| compound | symmetry | functional | average volume per atom [Å^3/atom] |
|---|---|---|---|
| InPd5AgSb | I4mm | HSE06 | 16.7 |
| Rh5Si3 | Pbam | PBEsol | 13.0 |
| InMgPd6 | Cmmm | PET-OMAD-S (machine-learned potential) | 15.3 |
| Cu3AlPt2TaTi | Pmm2 | PET-OMat-S (machine-learned potential) | 14.5 |
| Pt8Bi | C2/m | HSE06 | 16.1 |
| CsRbSrSn2S4 | Cm | PBEsol | 30.3 |
| Ni2CoMo2Si4 | Imm2 | vdW-DF2 | 15.2 |
| Mg3Ir4Si | Fmmm | HSE12s | 13.8 |